r²SCAN+rVV10 gives the reaction SiH3CH3(g) → SiH2CH3* + H* (dissociative adsorption; SiH2CH3 goes to the C atom and H to the Si atom) at an atom of a step's edge and a top atom bonded to it (bare C and bare Si) on 4H-polytype SiC, (0001) surface with bilayer steps, remaining dangling bonds terminated by H (2.62 nm² slab cell) a transition-state interatomic distance of the Si–C bond made in the reaction of 2.71 Å, a transition-state interatomic distance of the H–Si bond made in the reaction of 1.67 Å, a TS bond length of the Si–H bond that is cleaved of 1.67 Å and a lower-bound estimate of the transition structure's imaginary frequency of 131 1/cm.